Computed values

Compound	Symmetry	Case	Theory	Remark	Result
pristine ZrN(100)	-	ordered monolayer of the carboxylic acid C5H10O2 (R-COOH → RCOO* + ½ H2, R = butyl), Γ = 4.77 molecules nm⁻², 1/cell	rev-vdW-DF2	not checked against measurements	grafting energy per molecule from the vapour onto the ungrafted surface (favourable when negative) -3.18 eV; monolayer formation energy per unit area from the uncoated surface and the gas (negative if favourable) -15.2 eV/nm²; WF of the uncoated surface 2.73 eV
[Ce(C2O4)2(OH)(H2O)4]2- in aqueous media	-	capped square antiprismatic, doublet, ligand bound by 4 carboxyl O; ligand, in any protonation state: oxalate	B3LYP-D4/C-PCM with 12 explicit outer waters	-	mean Ce–O_carboxyl distance 2.532 Å; mean Ce–O(hydroxo) distance 2.484 Å; average cerium–water bond length 2.697 Å; H-bond count with outer waters (solute as donor) 6; number of HOH···solute hydrogen bonds from the outer waters 10
ferroelectric orthorhombic HfO2	-	complex formed by C on the O site and Zr on the Hf site, charge -1, spin 1/2, on the O site with 4 Hf at a mean 2.18 Å, about C1 symmetry, nucleus: Zr with 6 O at 2.05 to 2.29 Å and 1 C at 2.19 Å, part of the defect, 2.19 Å from the atom with the most spin	HSE	this charge is never the stable one; the electron may be partly the host's own	atomic f spin population ρ_f (PAW sphere) 0.001 electrons
gas-phase ligand exchange Ir(Me-amd)(CO)2 + SiH2Cl2 → IrCl(CO)2 + SiH2ClN(C(CH3)(NCH3))(CH3)	-	Me-amd: N,N'-dimethylacetamidinate	transition-state theory with Eckart tunneling on r2SCAN-D4//ωB97X-D3(BJ)	not checked against measurements	log10 k at 100 °C (high-pressure limit, k in cm³ molecule⁻¹ s⁻¹) -23.8; log10 k at 200 °C (high-pressure limit, k in cm³ molecule⁻¹ s⁻¹) -22.3; log10 k at 300 °C (high-pressure limit, k in cm³ molecule⁻¹ s⁻¹) -21.2; log10 k at 400 °C (high-pressure limit, k in cm³ molecule⁻¹ s⁻¹) -20.5
Sc-N bond breaking by HF2⁻(aq) in ScN modeled as a Sc(OH)2(H2O)-NHSc(OH)2(H2O) cluster	-	pathway with the entering group first bound to the metal, at 1 M etchant with 3 more explicit waters	r2SCAN-D4/SMD//B3LYP-D4	this method missed its lab check; the change with temperature is unreliable; the metal has fewer neighbors than in many solids, so may react far more easily than its film; the metal may hold too few waters; ωB97M-V's barriers on metals are below measured ones; forms with a further bridge, which can be much lower, were left out	log₁₀(k_TST/s⁻¹) per bond (80 °C, [etchant] = 1 M) 7.8
otherwise Cl-covered Si(001)-2×1	-	reaction B(CH3)3(g) → B(CH3)2* + CH3* (dissociative adsorption) at the two atoms of one dimer (bare Si and bare Si), 2.36 nm² cell	r2SCAN+rVV10	-	newly formed B–Si bond distance in the final state 2.05 Å; newly formed C–Si bond distance in the final state 1.88 Å
oxygen interstitial defect in amorphous In-Ga-Zn oxide of metal composition In:Ga:Zn = 3:1:2	-	-	HSE	a learned potential made the glass; not checked against measurements; it may sooner change its charge at some sites; a lower hop is often missed; the sites that gave a value needn't be typical	standard deviation over sites of the lowest single-hop barrier (charge -2, the spare oxide ion moves on) 0.38 eV
Mo(110), with half a layer of O in threefold hollows (2×1)	-	surface Mo atom (bonded to O and 10 Mo, and to O of the adsorbate; 1.0 Å below the adsorbate-free surface's top heavy atom) beside reacted Hf(MeCp)2Me(OMe) (split into C13H17HfO (on Mo and O) and CH3 (on Mo)), coverage 0.55 per nm²	r2SCAN+rVV10	other products may be lower	d(Mo–O) 2.09 Å; d_min(Mo–Mo) 2.58 Å; length of the longest molybdenum–molybdenum bond 3.28 Å; length of the Mo-O bond to the adsorbed species 2.34 Å
germanium dangling bond back-bonded to three germanium atoms near the interface of GeO2 with Ge(001)	-	0.9 Å into the Ge from interface 1, total charge 0, reaction: among the atoms of Ge• + NH3, a step that breaks Ge-Ge and N-H and forms Ge-H and Ge-N	HISS	one path at one site in one model; a more direct path may be much lower; an end point may not be fully relaxed; may include a change elsewhere in the stack; more than one step, with one saddle converged; not checked against measurements	energy of the transition state with respect to the neutral dangling bond plus free NH3 2.04 eV
hexagonal BN	-	complex formed by O on the N site and O on the N site, at the measured lattice, charge -1, spin 1/2, about C1 symmetry, nucleus: N with 3 B at 1.40 to 1.45 Å, 2.39 Å from the atom with the most spin	HSE	-	principal component of A(¹⁴N) with the smallest absolute value -0.40 MHz; ¹⁴N principal hyperfine coupling constant (middle by magnitude) -0.52 MHz; largest-magnitude principal component of the nitrogen-14 hyperfine interaction 3.55 MHz; core-polarization contribution to the ¹⁴N isotropic hyperfine coupling constant -0.68 MHz
initially bare Ru(10-10), after adsorbing 17.4 N per nm²	-	removal of one surface atom as Ru(g), 0.92 nm² cell	r2SCAN+rVV10	not checked against measurements; a rebuilt layer, which a real surface needn't reach; an upper bound; r2SCAN+rVV10's magnetism here may be an artefact	ΔE_removal at the most favorable site found, with any ligands drawn from the surface 7.52 eV
I elimination from adsorbed TaI5 to adsorbed TaI4 on Al-terminated Al3Ta(110) already carrying 5.7 I/nm²	-	supercell area of 1.4 nm²	optB88-vdW//rev-vdW-DF2	the same calculation in rev-vdW-DF2 missed its lab check on clean surfaces' barriers; the layer rearranges into a higher form than its reference, and a lower one may exist; no saddle was found on the path	activation energy along the proposed path, from the adsorbed reactant 0.59 eV
protolytic elimination of HF from Rh(CH3O)F5 + CH3OH to form Rh(CH3O)2F4 in the gas phase	-	-	ωB97M-V//ωB97X-D3(BJ)	this method missed its lab check on activation energies; spin-contaminated; a ground state's spin is unsure	Δ‡H at 298 K (doublet PES, referenced to separated reactants) 47.6 kJ mol⁻¹
a-In-Ga-O (cation ratio In:Ga = 1:2)	-	O atom (bonded to 4 Ga; 2.56 Å from the defect) at interstitial H (charge +1; as a hydroxyl; nearest metals Ga at 2.3 Å, Ga at 2.5 Å, Ga at 2.6 Å, In at 2.8 Å and In at 2.9 Å)	HSE06 on r2SCAN geometries	such values missed their lab check; a learned potential made the glass	C_Q(¹⁷O) 2.54 MHz
a-La2O3/a-SiO2 interface with a nearby oxygen vacancy	-	interface 1, depth 3.3 Å into a-SiO2, 2 silicon neighbors	TASK	one site in one model; not converged with the cell's size; the same calculation in HSE06 missed its lab check	defect level (0/-2) above E_V of a-La2O3 3.36 eV
H-covered 4H-SiC(11-20) (bare starting surface, 22.4 H nm⁻²)	-	removal of one surface atom as SiH4(g), 1.07 nm² supercell	r2SCAN+rVV10	not checked against measurements; a rebuilt layer, which a real surface needn't reach; an upper bound	ΔE_removal at the most favorable site found, with any ligands drawn from the surface 4.01 eV
bare tetragonal SrTiO3(001), TiO2-ended	-	ordered monolayer of the thiol C10H5F17S (R-SH → RS* + H*, R = 1H,1H,2H,2H-perfluorodecyl, H* on a surface anion), Γ = 3.3 molecules nm⁻², 1/cell	BEEF-vdW on rev-vdW-DF2 geometries	not checked against measurements	grafting energy per molecule from the vapour onto the ungrafted surface (favourable when negative) -1.63 eV
freestanding (001)-oriented antipolar Pbca ZrO2 thin film with a thickness of 6 cation layers	-	indexed on a 10.1 × 5.3 × 5.1 Å cell, bare, doped with 1 Al for Zr and 1 interstitial H per 53 Å² cell, dopants in the middle layers	LDA on r2SCAN+rVV10 geometries	not checked against measurements; includes a lasting rearrangement of the host; includes a rearrangement of a face	ΔE_sol(Al) (corundum + H2O in, monoclinic ZrO2 out) 0.908 eV per Al; absolute change on doping in the vacuum-level difference between the two faces 0.98 eV
amorphous oxide with a metal composition of In:Ga:Zn = 10:1:1	-	O atom (bonded to 3 In and 1 Zn; 3.78 Å from the defect) at interstitial H (charge -1; as H on metal; nearest metals In at 1.9 Å, In at 2.2 Å, Ga at 2.9 Å, Zn at 2.9 Å and In at 3.1 Å)	HSE06 on r2SCAN geometries	such values missed their lab check; a learned potential made the glass; usually not the lowest form at this charge	C_Q(¹⁷O) 2.76 MHz
rhombohedral LaAlO3	#167	complex formed by Si on the Al site and an Al vacancy, lowest-energy structure taken separately for each charge	HSE	rough, as the host's stress is far from linear; not checked against measurements	lowest principal value of the elastic dipole tensor for q = -2, E_F = E_VBM (positive = expansive) 4.1 eV; middle of the three eigenvalues of the elastic dipole P, charge state q = -2, Fermi level pinned at the VBM, P > 0 for expansion 5.0 eV; largest elastic dipole eigenvalue at charge -2, Fermi energy at the valence-band maximum (positive if the lattice expands) 6.0 eV
cubic intermetallic Mo3Al	#223	Cr3Si structure, sheared on the (001) plane in the [110] direction, all other stresses zero	r²SCAN	-	strain perpendicular to the slip plane at a shear strain of 1.4% 0.0 %; strain perpendicular to the slip plane at a shear strain of 3.5% 0.0 %; strain perpendicular to the slip plane at a shear strain of 7% 0.2 %; strain perpendicular to the slip plane at a shear strain of 10.5% 0.4 %; strain perpendicular to the slip plane at a shear strain of 14% 0.6 %; strain perpendicular to the slip plane at a shear strain of 17.5% 1.0 %
sphalerite ZnTe	-	Sn on the Zn site, neutral, Sn relaxed off-center, resembling a vacancy-interstitial pair	r2SCAN + T-matrix	not checked against measurements	lowest resonance frequency of phonon scattering from scattering phase shifts, sharp and broad resonances alike 1.3 THz
Nb-N bond breaking by aqueous H3PO4 etchant on surface-oxidized Nb nitride (surface cluster model NbO(OH)2-NHNbO(OH)2)	-	pathway with the entering group first bound to the metal, at 1 M etchant with 3 more explicit waters	PBE0-D3(BJ)/SMD//B3LYP-D4	this method missed its lab check; includes the metal's uptake of water; the metal may hold too few waters; forms with a further bridge, which can be much lower, were left out	complexation free energy at 25 °C (reactant complex minus separated reactants) -61.3 kJ mol⁻¹; G(TS1) − G(separated reactants) for Nb–O formation at 25 °C -46.6 kJ mol⁻¹; Gibbs free energy at 25 °C of intermediate Int1 (after the metal binds a new ligand other than water, before bond cleavage) referenced to the infinitely separated reactants -51.1 kJ mol⁻¹; ΔG‡(TS2, H transfer) measured from the separated reactants at 25 °C -48.2 kJ mol⁻¹; Gibbs free energy of the second intermediate (bond intact, new non-water ligand on the metal) relative to the separated reactants at 25 °C -94.4 kJ mol⁻¹; G_rel of the 3rd TS (Nb-N bond-breaking step, T = 25 °C, zero at isolated reactants) -57.1 kJ mol⁻¹
OH adsorbed on fluorinated hexagonal La2O3(0001), with 15.0 F per nm²	-	coverage 0.83 per nm², intact	ωB97M-V//r2SCAN+rVV10	not checked against measurements; one of several forms of this termination; the surface is metastable, as it has a lower form; a bond of the surface opens	binding energy to the surface (negative if bound) -1.51 eV
the aqueous oxidation of the Si-Si bond of SiHF2-SiH3 (a cluster model of silicon) by ClO⁻	-	3 further explicit waters, etchant at 1 mol/L, an alternative to the lowest path found, multistep oxidation	ωB97M-V/C-PCM//B3LYP-D4	this method missed its lab check; rough, as a constrained structure stands in for a saddle; only the oxidant's O transfer was searched, and its Cl transfer may be much faster	largest free energy barrier at 25 °C measured from the reactants or any preceding minimum 50.9 kJ mol⁻¹
orthorhombic Mo2C (molybdenum carbide)	#60	Na diffusing by the vacancy mechanism, substituting for Mo, with an Mo vacancy partner, cell setting a < c < b	RPBE on r2SCAN geometries	not checked against measurements	impurity–vacancy binding energy (positive if attractive) 0.80 eV
fluorine diffusion along the coincidence-site-lattice interface between copper (111) and nitrogen-terminated TiN(111)	-	4:3 coincidence cell, rotation angle 30°, TiN strained by -2.4% and -2.4%	GGA-PBEsol	the same calculation in r2SCAN missed its lab check; an idealized interface	E_a along [-101], with any defect formation energy included 0.94 eV; E_a along [1-21], with any defect formation energy included 0.94 eV
w-AlN(0001) capacitor (Pt(111) electrodes, shorted, V = 0)	-	8 cation planes thick, fcc Pt strained to fit the film, abrupt single-domain model, with 1/3 N removed for each outermost cation at its top interface, polarized away from the top interface	r2SCAN+rVV10	not checked against measurements	bulk value of the average out-of-plane cation–anion polar shift 0.59 Å
amorphous oxide with a metal composition of In:Ga:Zn = 2:1:3	-	O atom (bonded to 2 In and 2 Zn at 1.93 to 2.22 Å), defect-free quenched configuration #3	LAK on r2SCAN geometries	such values missed their lab check; a learned potential made the glass	C_Q(¹⁷O) 1.73 MHz
AlH3(N(CH3)3) adsorbed on Al/Co-terminated CoAl(110) precovered with 6.6 Cl per nm²	-	0.91 nm² cell	r2SCAN+rVV10//rev-vdW-DF2	the same calculation in rev-vdW-DF2 missed its lab check on clean surfaces; the layer rearranges into a higher form than its reference, and a lower one may exist; it may split as it lands; the slab's lower magnetic state isn't used	ΔE_ads relative to the clean surface (positive = weaker adsorption) 0.84 eV
cubic Y2O3	-	Mn on the Y site, charge +1, spin 3/2, on the Y site with 6 O at a mean 2.28 Å, about S6 symmetry, nucleus: Y with 6 O at 2.24 to 2.37 Å, 3.44 Å from the atom with the most spin, mean of 6 alike	DD-PBE0 on HSE06 geometries	-	site spin magnetisation (Voronoi-cell integration) 0.002 electrons
rhombohedral LiNbO3	#161	Ag on the Li site	DD-RSH-CAM	a less sure level; a charge may not be stable	PL FWHM (300 K, electron capture, initial charge +1) 0.76 eV